* AgMo3 (space group #65): vdW-DF-cx atomic volume 15.8 Å³ per atom